{"compound": "Si2GeO6", "space_group": "C222", "system": "+1% biaxial strain in the (001) plane", "method": "PBE+D3(BJ)", "calculated bandgap [eV]": 4.7}